Simulation summary

| crystal | symmetry | system | theory | remark | result |
|---|---|---|---|---|---|
| otherwise H-covered Si(110) | - | reaction BH2* + H* → BH* + H2(g) (elimination from an adsorbed fragment; the group's H leaves with the other site's H) at two bonded surface atoms (Ge-BH2 and Ge-H), 1.25 nm² cell | rev-vdW-DF2//r2SCAN+rVV10 | not checked against measurements | reaction energy ΔE with the products at infinite separation 1.34 eV |
| N_O near the a-HfO₂/a-InGaZn₄O₇ interface | - | at a depth of 0.7 Å in amorphous HfO₂ from interface 2, 3-fold coordinated by Hf | HSE06 hybrid DFT | one site in one model | total spin magnetization in charge state 0 1 μB; distance from the N atom to its nearest bonded neighbor, Hf, in the 0 charge state 2.136 Å; q_IAO(N), charge state 0 -0.70 e; largest Hirshfeld atomic magnetic moment, on N, in charge state 0 0.70 μB |
| tetragonal P42/nmc HfO₂ co-doped with Sc on 6.25% of cation sites and H on 3.12% of anion sites | - | no applied stress, one SQS realization with cell contents Hf₃₀Sc₂O₆₂H₂ | DFT-LDA | the same calculation in r2SCAN+rVV10 missed its lab check; the cell is held, and may deform if free | mean static relative permittivity at constant strain 51.9; lowest eigenvalue of the clamped static dielectric tensor 18.8; intermediate principal clamped static permittivity ε^S 66.9; ε_max^S (static, largest principal value) 70.0 |
| interstitial F in amorphous Ga-Zn oxide (Ga:Zn = 5:1) | - | at a site where it rests at charge -1 as a fluoride ion, with F bonded to Ga at 1.96 Å, Ga at 2.03 Å, Fermi level at the conduction band minimum, against ½F2 | HSE06 (relaxed in HSE06) | a learned potential made the glass; not checked against measurements; one site in one model; includes a lasting rearrangement of the glass | E^f (q = -1) -3.43 eV |
| α-cristobalite SiO₂(101) with 4.9 Q3 silanols (single Si-OH) per nm² | - | reaction O-Co(iPr-amd)* + NH3 → O-Co(NH2)* + HiPr-amd (co-reactant's ligand exchange; following O-H* + Co(iPr-amd)2 → O-Co(iPr-amd)* + HiPr-amd; the grafted Co is bonded to one O and one OH of the surface; iPr-amd = N,N'-diisopropylacetamidinato), 1.63 nm² simulation cell | rev-vdW-DF2//r2SCAN+rVV10 | not checked against measurements; the reference surface isn't in its lowest form; the reference surface relaxed to a lower form | reactant adsorption energy (negative if bound) -0.98 eV; energy of the separated products relative to the separated reactants 0.90 eV; reaction energy ΔE, separated reactants → separated products, at the most favorable site found 0.71 eV; reaction energy from separated reactants to adsorbed products, before desorption -0.56 eV; E_des (product) 1.46 eV |
| a-In–Ga–Zn–O with cation ratio In:Ga:Zn = 5:1:6 | - | O atom (bonded to 3 In; to 3 In and 1 Zn without the defect; 2.77 Å from the defect) at an O vacancy holding one H (charge +1; as H on metal; the missing O was bonded to 3 In and 1 Zn; nearest metals Zn at 2.0 Å, In at 2.3 Å, In at 2.4 Å, In at 2.8 Å and In at 2.8 Å) | HSE06 on r2SCAN geometries | such values missed their lab check; a learned potential made the glass | ¹⁷O quadrupole coupling constant (C_Q) 4.76 MHz |
| SiF₃(SiH₃) + NH₂OH → SiF₃(ONH₂) + SiH₄ (in water) | - | undissociated species, c = 1 mol/L, pure H2O as implicit solvent only | LC-ωPBE-D3(BJ)/SMD//B3LYP-D4 | checked against only a few measurements | ΔG_rxn at 25 °C -85.7 kJ/mol |
| aqueous cleavage of the Si-O bond of Si(SiH3)3-OH (a cluster model of silicon) by acid hydrolysis with H3O⁺ | - | 3 additional explicit H₂O, etchant at 1 mol L⁻¹, associative reaction path | PBE0-D3(BJ)/SMD//B3LYP-D4 | this method missed its lab check; no saddle was found, so a constrained structure stands in for it; in ωB97M-V/SMD it lies below a neighboring minimum, so is no barrier from that side; probably too high, as the hydronium must stay beside the bond | G_rel of the 1st TS (forming Si–O bond, 25 °C, zero at separated reactants) 78.4 kJ/mol |
| α-AlF₃(011̄2) at its fivefold-coordinated site | - | top Al atom (originally bonded to 5 F) carrying 1 CH3COO (the surface has 1 F fewer), in-plane supercell area: 1.92 nm2 | r2SCAN+rVV10 | - | Bader charge of the Al atom 2.66 e; total net charge on the ligands (Bader) -0.83 e; outward shift of the Al atom 0.18 Å; shortest Al–surface bond length 1.79 Å; number of bonds anchoring the aluminum atom to the surface that remain 5 |
| gaseous TiPh(OMe)3⁺ | - | doublet, cation of: trimethoxo(phenyl)titanium | ωB97X-D3(BJ) | - | net atomic charge of titanium in the Hirshfeld scheme 0.66 e; Hirshfeld charge of the Ph ligand 0.49 e; Hirshfeld charge on each methoxy ligand -0.06 e; Hirshfeld spin population on the Ti atom 0.06; Hirshfeld spin population of the Ph ligand 0.91; Hirshfeld spin population on each methoxy ligand 0.02 |
| IrAl | Pm-3m | Ni on Ir's site at the antiphase boundary on (110), with a shift of 1/2[1-11], after sliding sideways from the ideal structure | PBEsol on r2SCAN geometries | not checked against measurements; the reference site may not be converged | E_seg at the site nearest the fault plane, negative for binding -0.314 eV |
| Ta₅N₆ | #193 | substitutional platinum on the nitrogen site | RPBE on r2SCAN geometries | not checked against measurements | dissolution energy of Pt with bulk Pt and N₂ as reference states 3.54 eV |